Relaxed structures from a DFT study of Ti on Si's site next to interstitial N in SiC (P63mc); 4H polytype

They can include metastable forms, forms that only their symmetry keeps from distorting, and reference structures, such as a clean host or a free molecule. Many lattices were held, and may come from another functional. Learned potentials proposed many of the starting structures, and made any amorphous part.

A supercell with the defect (48 C, 1 N, 47 Si and 1 Ti atoms, charge +2, net moment 1 μB), relaxed in r2SCAN:
97
Lattice="9.2337 5.3311 0 -9.2337 5.3311 0 0 5.3311 10.0772" pbc="T T T"
Si 1.516 2.659 0.013
Si -6.184 5.325 0.007
Si -3.06 5.331 -0.001
Si -0.002 5.332 0.003
Si 3.068 5.342 0.012
Si 1.531 7.992 0.007
Si 4.619 7.997 0.042
Si -0.003 10.662 0.004
C -1.507 2.672 1.872
C 1.541 2.668 1.888
C -6.179 5.349 1.879
C 0.001 5.332 1.891
C 3.074 5.317 1.895
C 6.165 5.297 1.859
C -3.054 5.354 1.872
C -4.611 8 1.865
C -1.536 8.002 1.869
C 1.523 8 1.895
C 0.003 10.662 1.89
C 4.627 8 2.041
Si 0.023 1.772 2.521
Si -1.53 4.445 2.517
Si 1.528 4.432 2.527
Si 4.621 4.436 2.516
Si -4.613 4.564 2.483
Si 6.267 7.044 2.479
Si -6.156 7.126 2.518
Si -3.066 7.132 2.511
Si -0.016 7.104 2.522
Si 3.002 7.064 2.519
Si -1.524 9.761 2.518
Si 1.533 9.776 2.527
C 6.354 7 4.345
C -1.539 4.442 4.411
C 1.525 4.424 4.415
C 2.956 7.035 4.438
C -6.154 7.134 4.413
C -0.023 7.104 4.414
C -3.058 7.153 4.4
Ti 4.675 8.025 4.373
C -4.614 9.775 4.412
C -1.517 9.758 4.412
C 1.546 9.772 4.419
C 4.628 9.993 4.351
C 0.049 12.433 4.407
Si 0.001 5.333 5.034
Si 3.059 5.282 5.046
Si -3.044 5.398 5.021
Si -7.68 7.996 5.037
Si -4.611 7.999 5.035
Si -1.534 8.008 5.036
Si 1.491 8.003 5.045
Si 7.768 7.993 5.017
Si -3.056 10.625 5.033
Si 0.005 10.666 5.035
Si 3.062 10.699 5.035
N 5.176 8.315 6.406
C -0.004 5.33 6.924
C -4.619 7.988 6.931
C -1.553 8.02 6.927
C 1.456 7.984 6.929
C -6.212 10.59 6.935
C -3.091 10.665 6.929
C -0.008 10.666 6.925
C 3.08 10.652 6.932
C 6.193 10.743 6.916
C -1.452 13.323 6.908
C 1.554 13.307 6.928
C 4.238 7.782 7.064
Si 6.406 9.031 7.528
Si 1.51 6.207 7.567
Si -1.509 6.268 7.564
Si -6.164 8.831 7.579
Si -3.089 8.871 7.571
Si -0.05 8.905 7.565
Si 2.862 8.946 7.627
Si -4.678 11.336 7.623
Si -1.538 11.556 7.561
Si 1.522 11.553 7.565
Si 4.619 11.556 7.576
Si 0.056 14.222 7.563
C 6.152 8.881 9.38
C -1.538 11.553 9.445
C -1.536 6.225 9.452
C 1.53 6.222 9.452
C -6.154 8.873 9.486
C -3.085 8.881 9.478
C -0.006 8.893 9.451
C 3.052 8.892 9.475
C -4.628 11.53 9.474
C 1.534 11.552 9.457
C 4.613 11.557 9.48
C 0.006 14.22 9.451
Si -1.529 7.999 10.072
Si 4.612 7.996 10.05
Si 6.159 10.659 10.056
Si -1.531 13.323 10.061

A supercell with the defect (48 C, 1 N, 47 Si and 1 Ti atoms, charge +2, net moment 1 μB), relaxed in HSE06:
97
Lattice="9.2337 5.3311 0 -9.2337 5.3311 0 0 5.3311 10.0772" pbc="T T T"
Si 1.516 2.659 0.014
Si -6.185 5.326 0.007
Si -3.059 5.331 0
Si -0.002 5.332 0.003
Si 3.068 5.342 0.013
Si 9.231 5.331 0.003
Si 1.53 7.993 0.006
Si 4.619 7.997 0.044
C -1.507 2.673 1.871
C 1.541 2.668 1.889
C -6.18 5.349 1.879
C 0.001 5.332 1.891
C 3.073 5.316 1.894
C 6.165 5.296 1.858
C -3.053 5.354 1.872
C -4.612 8 1.866
C -1.536 8.002 1.869
C 1.522 8 1.893
C 0.002 10.662 1.89
C 4.627 8 2.045
Si 0.023 1.772 2.521
Si -1.53 4.445 2.518
Si 1.527 4.432 2.527
Si 4.62 4.436 2.516
Si -4.614 4.569 2.482
Si 6.271 7.041 2.477
Si -6.156 7.126 2.519
Si -3.066 7.132 2.511
Si -0.016 7.104 2.522
Si 2.997 7.062 2.519
Si -1.524 9.761 2.518
Si 1.533 9.776 2.527
C 6.347 7.003 4.346
Ti 4.673 8.025 4.348
C -1.539 4.442 4.412
C 1.525 4.425 4.415
C 2.963 7.039 4.437
C -6.154 7.133 4.413
C -0.022 7.104 4.414
C -3.058 7.151 4.401
C -4.614 9.774 4.412
C -1.518 9.759 4.412
C 1.545 9.773 4.419
C 4.627 9.986 4.351
C 0.047 12.434 4.407
Si 0.001 5.333 5.034
Si 3.06 5.283 5.044
Si -3.045 5.396 5.02
Si -7.68 7.997 5.037
Si -4.611 7.998 5.035
Si -1.534 8.007 5.036
Si 1.492 8.003 5.043
Si 7.766 7.993 5.017
Si -3.056 10.625 5.032
Si 0.004 10.666 5.034
Si 3.062 10.698 5.034
N 5.168 8.311 6.408
C -0.004 5.33 6.924
C -4.619 7.988 6.932
C -1.553 8.02 6.927
C 1.458 7.985 6.928
C -6.21 10.592 6.935
C -3.089 10.664 6.93
C -0.008 10.666 6.924
C 3.08 10.654 6.932
C 6.192 10.741 6.917
C -1.454 13.323 6.909
C 1.555 13.308 6.928
C 4.245 7.785 7.071
Si 6.411 9.033 7.533
Si 1.51 6.208 7.567
Si -1.509 6.268 7.563
Si -6.164 8.831 7.579
Si -3.088 8.87 7.571
Si -0.049 8.904 7.564
Si 2.856 8.951 7.631
Si -4.676 11.328 7.628
Si -1.537 11.556 7.562
Si 1.521 11.554 7.564
Si 4.619 11.557 7.577
Si 0.056 14.222 7.561
C -0.006 8.893 9.45
C 6.151 8.88 9.382
C -1.538 11.554 9.445
C 0.005 14.221 9.45
C -1.536 6.225 9.451
C 1.53 6.223 9.452
C -6.153 8.874 9.487
C -3.086 8.881 9.479
C 3.052 8.892 9.476
C -4.628 11.529 9.475
C 1.534 11.552 9.457
C 4.613 11.557 9.481
Si -1.529 8 10.071
Si 4.612 7.995 10.052
Si 6.159 10.659 10.055
Si -1.531 13.323 10.062

A supercell with the defect (48 C, 1 N, 47 Si and 1 Ti atoms, charge +2, net moment 1 μB), relaxed in PBEsol:
97
Lattice="9.2337 5.3311 0 -9.2337 5.3311 0 0 5.3311 10.0772" pbc="T T T"
Si 1.516 2.659 0.013
Si -6.185 5.326 0.006
Si -0.003 5.332 0.004
Si 3.068 5.342 0.014
Si 9.23 5.33 0.004
Si 1.531 7.992 0.008
Si 4.619 7.997 0.049
C -1.507 2.674 1.873
C 1.542 2.668 1.889
C -6.181 5.348 1.88
C 0.001 5.333 1.892
C 3.075 5.317 1.898
C 6.163 5.294 1.857
C -3.053 5.353 1.873
C -4.612 7.999 1.865
C -1.536 8.002 1.868
C 1.524 8 1.898
C 0.001 10.662 1.891
C 4.628 8 2.045
Si 0.023 1.772 2.522
Si -1.531 4.445 2.519
Si 1.528 4.433 2.528
Si 4.621 4.434 2.518
Si -4.613 4.562 2.482
Si 6.266 7.042 2.477
Si -6.155 7.126 2.519
Si -3.067 7.132 2.512
Si -0.016 7.104 2.523
Si 3.006 7.066 2.524
Si -1.525 9.762 2.52
Si 1.532 9.777 2.529
C 6.357 6.996 4.344
C -1.54 4.442 4.413
C 1.525 4.424 4.415
C 2.963 7.038 4.448
C -6.153 7.134 4.413
C -0.021 7.104 4.415
C -3.057 7.154 4.4
Ti 4.68 8.027 4.371
C -4.614 9.773 4.413
C -1.516 9.758 4.412
C 1.546 9.773 4.421
C 4.628 9.995 4.352
C 0.05 12.433 4.407
Si 0.001 5.333 5.035
Si 3.06 5.279 5.049
Si -3.043 5.398 5.023
Si -7.679 7.997 5.039
Si -4.611 7.997 5.037
Si -1.532 8.008 5.038
Si 1.491 8.005 5.047
Si 7.768 7.993 5.018
Si -3.056 10.622 5.036
Si 0.004 10.667 5.035
Si 3.06 10.7 5.037
N 5.188 8.321 6.367
C -0.007 5.329 6.924
C -3.044 5.416 6.916
C -4.62 7.989 6.931
C -1.554 8.02 6.928
C 1.455 7.982 6.93
C -6.216 10.588 6.936
C -3.089 10.665 6.93
C -0.008 10.665 6.925
C 3.082 10.654 6.932
C -1.452 13.319 6.907
C 1.554 13.305 6.929
C 4.242 7.784 7.031
Si 6.401 9.029 7.522
Si 1.509 6.207 7.567
Si -1.508 6.268 7.565
Si -6.164 8.83 7.583
Si -3.091 8.872 7.573
Si -0.049 8.905 7.567
Si 2.869 8.944 7.625
Si -4.679 11.342 7.618
Si -1.539 11.555 7.561
Si 1.522 11.551 7.566
Si 4.617 11.558 7.578
Si 0.056 14.223 7.564
C 6.148 8.878 9.376
C -1.538 11.553 9.445
C -1.538 6.224 9.453
C 1.529 6.222 9.452
C -6.153 8.873 9.488
C -3.087 8.881 9.479
C -0.006 8.893 9.452
C 3.053 8.891 9.477
C -4.629 11.531 9.473
C 1.534 11.551 9.459
C 4.612 11.558 9.482
C 0.005 14.22 9.452
Si 4.611 7.996 10.049
Si -1.53 8 10.071
Si -3.061 10.663 10.075
Si 6.157 10.656 10.053
Si -1.534 13.324 10.059

A supercell with the defect (48 C, 1 N, 47 Si and 1 Ti atoms, charge +2, net moment 1 μB), relaxed in RPBE:
97
Lattice="9.2337 5.3311 0 -9.2337 5.3311 0 0 5.3311 10.0772" pbc="T T T"
Si 1.516 2.659 0.013
Si -6.185 5.325 0.006
Si -0.002 5.332 0.004
Si 3.068 5.343 0.013
Si 9.231 5.331 0.004
Si 1.531 7.992 0.007
Si 4.619 7.997 0.047
C -1.507 2.674 1.872
C 1.541 2.668 1.889
C -6.181 5.348 1.879
C 0.001 5.333 1.891
C 3.074 5.316 1.896
C 6.163 5.294 1.857
C -3.052 5.354 1.872
C -4.612 7.999 1.865
C -1.536 8.002 1.868
C 1.523 8.001 1.896
C 0.002 10.662 1.891
C 4.627 7.999 2.039
Si 0.023 1.772 2.522
Si -1.53 4.445 2.518
Si 1.527 4.433 2.527
Si 4.621 4.434 2.517
Si -4.613 4.563 2.48
Si 6.266 7.043 2.475
Si -6.155 7.126 2.519
Si -3.067 7.132 2.511
Si -0.017 7.104 2.523
Si 3.003 7.065 2.52
Si -1.525 9.762 2.519
Si 1.532 9.776 2.529
C 6.359 6.995 4.343
C -1.541 4.442 4.412
C 1.523 4.424 4.415
C 2.955 7.034 4.442
C -6.153 7.135 4.412
C -0.023 7.103 4.414
C -3.057 7.155 4.4
Ti 4.676 8.025 4.375
C -4.614 9.775 4.413
C -1.516 9.758 4.412
C 1.547 9.772 4.42
C 4.627 9.998 4.35
C 0.05 12.433 4.406
Si 0 5.333 5.034
Si 3.059 5.279 5.046
Si -3.043 5.399 5.022
Si -7.679 7.997 5.038
Si -4.611 7.998 5.036
Si -1.533 8.008 5.037
Si 1.489 8.004 5.045
Si 7.769 7.993 5.018
Si -3.056 10.622 5.035
Si 0.005 10.666 5.034
Si 3.06 10.701 5.036
N 5.185 8.319 6.388
C -0.007 5.329 6.923
C -3.043 5.417 6.916
C -4.619 7.989 6.931
C -1.554 8.021 6.928
C 1.454 7.982 6.928
C -6.216 10.588 6.934
C -3.089 10.666 6.93
C -0.007 10.666 6.924
C 3.082 10.654 6.932
C -1.45 13.319 6.908
C 1.555 13.306 6.929
C 4.238 7.782 7.054
Si 6.407 9.032 7.529
Si 1.509 6.207 7.567
Si -1.508 6.269 7.565
Si -6.163 8.83 7.583
Si -3.09 8.873 7.573
Si -0.049 8.906 7.566
Si 2.863 8.946 7.628
Si -4.679 11.337 7.622
Si -1.538 11.555 7.561
Si 1.523 11.551 7.565
Si 4.618 11.558 7.578
Si 0.057 14.223 7.564
C 6.15 8.879 9.379
C -1.538 11.553 9.445
C -1.537 6.224 9.452
C 1.53 6.223 9.452
C -6.153 8.873 9.487
C -3.087 8.881 9.478
C -0.006 8.894 9.451
C 3.053 8.892 9.478
C -4.628 11.531 9.476
C 1.534 11.552 9.458
C 4.612 11.558 9.481
C 0.005 14.22 9.451
Si 4.612 7.996 10.05
Si -1.53 8 10.071
Si -3.06 10.662 10.075
Si 6.158 10.657 10.054
Si -1.533 13.324 10.06
